| Formula | Symmetry | Functional | Remark | Total magnetic moment per atom [μB per atom] |
|---|---|---|---|---|
| rhombohedral Yb6Ga2As2Se5 | R-3m | r2SCAN+rVV10 | - | 0.0 |
| MgCdO2 | I-42d | HSE06 | - | 0.0 |
| Zn4Ga4Ti4Sn5SiO30 | Amm2 | r2SCANh | - | 0.0 |
| orthorhombic Pa3ZrN4 | Cmmm | r2SCAN | - | 0.0 |
| triclinic Sr4Sm4Ga3AlO16 | P1 | rev-vdW-DF2 | 4f moments left out | 0.0 |
| monoclinic AcN2 | C2/c | r2SCAN | - | 0.0 |
| RbKTa2Te2O12 | Imm2 | HSE06 | - | 0.0 |
| orthorhombic La3NiBi | Pnma | r2SCAN | - | 0.0 |
| triclinic Cs3BaSiAsS3 | P1 | HSE06+D3 | - | 0.0 |
| orthorhombic AgSb2O6 | Imma | r2SCAN | the magnetic order is undecided | 0.1 |
| orthorhombic Ti2BO | Cmcm | r2SCAN | the magnetic order is undecided | 0.0 |
| La6UO12 | R-3 | r2SCAN | - | 0.0 |
| trigonal Ti4Fe7Si | P-3m1 | r2SCAN | - | 0.9 |
| ScWN3 | C2/c | r2SCAN | - | 0.0 |
| cubic CoNiGa2 | Fm-3m | r2SCAN | - | 0.3 |
| rhombohedral calcium zirconate | R-3 | r2SCAN | - | 0.0 |
| tetragonal Ba2La7As3S6 | I4/mmm | r2SCAN | - | 0.0 |
| rhombohedral Ta3Au2C2H2 | R-3m | r2SCAN | - | 0.0 |
| hexagonal Os2B | P63/mmc | r2SCAN | - | 0.0 |
| trigonal Sr2(CN2)F2 | P-3m1 | r2SCAN+rVV10 | - | 0.0 |
| trigonal Al2CrTe4 | P-3m1 | r2SCAN+U+rVV10 | the magnetic order is undecided | 0.0 |
| tetragonal YFeSi | P4/nmm | r2SCAN | - | 1.0 |
| Ir3Be2Si | P-3m1 | r2SCAN | - | 0.0 |
| Zr2Se | P4/nmm | r2SCAN | the magnetic order is undecided | 0.0 |
| tetragonal SrCuO2 | - | r2SCAN+U | - | 0.0 |
| LiCu2PS4 | Pnma | HSE06+D3 | - | 0.0 |
| rhombohedral CaHfN2 | R-3m | HSE06 | - | 0.0 |
| orthorhombic K2MgAu9 | Pmm2 | r2SCAN | - | 0.0 |
| orthorhombic gadolinium hafnate | Pmm2 | r2SCAN | the magnetic order is undecided | 0.0 |
| triclinic Cs2C14Te3 | P1 | r2SCAN+rVV10 | - | 0.0 |
| monoclinic LuZrCo2Si2 | P21/m | PBEsol | - | 0.0 |
| tetragonal Zr2O3Te | P4/nmm | r2SCAN+rVV10 | - | 0.0 |